Simulation summary

Crystal; Space group; Theory; Result
Na₂Pu₂O₇; C2/m; HSE06; theoretical direct band gap 1.87 eV
Sc₂BiSe; R-3m; r2SCAN; "average Bader volume of Sc 12.2 Å3; average Bader volume of Bi 38.6 Å3; average Bader volume of Se 31.2 Å3"
Ca₂RhPt₄Ge₃; P-4m2; r2SCAN; "number of electrons in occupied 4d states per Rh atom 8.5; Rh 4d-band center vs. EF (occupied states) -2.18 eV; number of electrons in occupied 5d states per Pt atom 9.1; Pt 5d-band center vs. EF (occupied states) -3.99 eV; number of electrons in occupied 4s states per Ge atom 1.5; Ge 4s-band center vs. EF (occupied states) -9.39 eV"
Sr₂Ir₄GaGe₃; P-4m2; r2SCAN; heat of formation -0.68 eV per atom
Sc₆AsTe₃S₂; C2/m; r2SCAN; ρλ along the worst axis 68.9 ×10⁻¹⁶ Ω m²
Y₂Ni₆B; Fm-3m; r2SCAN; "CIELAB lightness L* 80; CIE 1976 a* coordinate -3; CIELAB yellow-blue coordinate b* 5; CIELAB chroma C* 6"
FeIr₂; P-3m1; r2SCAN; "modulus of rigidity (G) 140 GPa; tensile modulus 361 GPa; Poisson's ratio 0.29; ρ_calc 17.9 g cm⁻³; inverse volume compressibility 284 GPa; universal anisotropic index 0.64"
Ir₅Pd; Cmmm; r2SCAN; "avg. Bader charge (Ir) -0.01 e; avg. Bader charge (Pd) 0.06 e"
TlMn2SbCl8; C2/m; r²SCAN+U+rVV10; heat of formation -1.23 eV per atom
cesium hexabromotungstate(V) (CsWBr₆); R3m; r²SCAN+U+rVV10; cell volume per atom 36.5 A^3/atom
CsTb₂Ag₃Te₅; Cmcm; r²SCAN+rVV10; "electron density-of-states effective mass 0.75 m₀; effective conduction band density of states (300 K) 1.6e+19 cm^-3; splitting between the lowest and second-lowest conduction bands 0.00 eV; effective hole mass 0.38 m₀; hole DOS mass mdh 0.49 m₀; valence band effective density of states Nv at 300 K 8.5e+18 cm^-3"
BaSr₉Ca₂; P4/mmm; r2SCAN; "net magnetization 0.037 T; P(EF) -11 %"
TiNbPtAl; Pmmm; r2SCAN; theoretical Eg 0.00 eV
BaGaPaO₅; C2/c; r²SCAN shifted to the HSE06 gap; "refractive index at 589 nm in a direction 27° from the a axis 1.86; refractive index at 589 nm at 50° to the c axis 1.89; b-axis refractive index at 589 nm 1.89"
TlGdW₂O₈; P-3m1; r2SCAN; electron effective mass 1.40 m₀
Sr2Ni4InSb3; P-4m2; r2SCAN; D(EF) with spin-orbit interaction 0.58 per eV per atom
Ba4AgGa3; Pmm2; r2SCAN; "unscreened plasma frequency 2.39 eV; vF,rms 2.89 ×10⁵ m/s; λ × ρ0 26.8 ×10⁻¹⁶ Ω m²; minimum plasma frequency 1.37 eV; Drude plasma energy (maximum over directions) 3.26 eV; product of resistivity and electron mean free path along the most favourable axis 15.3 ×10⁻¹⁶ Ω m²"
HoGa; Cmcm; r2SCAN; "M_tot (excl. 4f) 0.23 μB per formula unit; magnetization excluding 4f moments 0.058 T; spin polarization P at EF (%, excl. 4f moments) 37"
Ta₂Fe₅GaB₂; P4/mbm; r2SCAN; D(EF) with spin-orbit interaction 0.45 per eV per atom
RaPa2S5; I4/mcm; r²SCAN+rVV10; "net magnetization 0.12 T; P(EF) 93 %"
LiUI₄Br₂; C2/m; r²SCAN+rVV10; "size of the I NMR quadrupolar coupling CQ 268 MHz; highest-frequency I NQR line 74.4 MHz; main component Vzz of the EFG tensor at Br -8.01 ×10²¹ V/m²; Br-site field-gradient asymmetry parameter 0.93; size of the Br NMR quadrupolar coupling CQ 59.8 MHz; highest-frequency Br NQR line 33.9 MHz"
Ca₂SnBi₄; I4/mmm; r²SCAN+rVV10; "real dielectric function ε1(633 nm) -17; optical dielectric constant (imaginary part, 633 nm) 11"
Ta2IrTe6; C2/m; r²SCAN+rVV10; "unscreened plasma frequency 2.81 eV; vF,rms 4.29 ×10⁵ m/s; λ × ρ0 28.0 ×10⁻¹⁶ Ω m²; minimum plasma frequency 1.66 eV; Drude plasma energy (maximum over directions) 4.00 eV; product of resistivity and electron mean free path along the most favourable axis 14.1 ×10⁻¹⁶ Ω m²"
Sr₅In₂Al₃Sn; P-6m2; r2SCAN; "unscreened free-carrier plasma energy ħω_p 2.32 eV; minimum unscreened ħω_p over polarizations 2.27 eV; lowest plasmon energy 11.13 eV; solar-weighted absorptance of an optically thick sample 46 %; daylight transmittance of a 10 nm film 25 %; hyperbolic spectral bandwidth Δ(ħω) 0.00 eV"
Ca₆Co₅O₁₅; C2; r²SCAN+U shifted to the HSE06 gap; "theoretical onset energy in excess of the band gap Eg 0.05 eV; photon energy hν at the 10 per micron onset of direct absorption 3.25 eV; optical absorption coefficient for vertical transitions at a wavelength of 589 nm 0.00 per μm; ideal PCE at 0.5 μm absorber thickness (direct transitions only) 9.5 %"
VFe6Si5; Immm; r2SCAN; "Fermi-level DOS projected onto V 3d orbitals (per eV per V atom) 0.23; Fermi-level DOS projected onto Fe 3d orbitals (per eV per Fe atom) 0.20; Fermi-level DOS projected onto Si 3p orbitals (per eV per Si atom) 0.027"
lutetium tungstate (Lu₂W₃O₁₂); C2/c; r2SCAN; "number of electrons in occupied 2p states per O atom 4.8; mean energy of the filled oxygen 2p states measured from the valence band edge -2.26 eV"
Ca₃Ti₂Si₄O₁₄; C2/c; r²SCAN+U shifted to the HSE06 gap; "theoretical onset energy in excess of the band gap Eg 0.01 eV; photon energy hν at the 10 per micron onset of direct absorption 5.61 eV; optical absorption coefficient for vertical transitions at a wavelength of 589 nm 0.00 per μm; ideal PCE at 0.5 μm absorber thickness (direct transitions only) 7.3 %"
CsCeCo2Br8; R-3; r²SCAN+U+rVV10; cell volume per atom 32.9 A^3/atom
Lu3AlO6; R-3; r2SCAN; "number of electrons in occupied 5d states per Lu atom 1.2; mean energy of the filled lutetium 5d states measured from the valence band edge -2.65 eV; number of electrons in occupied 4f states per Lu atom 14; mean energy of the filled lutetium 4f states measured from the valence band edge -1.55 eV; number of electrons in occupied 3p states per Al atom 0.6; mean energy of the filled aluminum 3p states measured from the valence band edge -3.64 eV"
Sc₄RuGa; P4/mmm; r2SCAN; "number of electrons in occupied 3d states per Sc atom 1.8; Sc 3d-band center vs. EF (occupied states) -1.36 eV; number of electrons in occupied 4d states per Ru atom 7.5; Ru 4d-band center vs. EF (occupied states) -2.03 eV; number of electrons in occupied 4s states per Ga atom 1.3; Ga 4s-band center vs. EF (occupied states) -6.40 eV"
Ba2Ag2US5; C2/m; HSE06; theoretical Eg 1.97 eV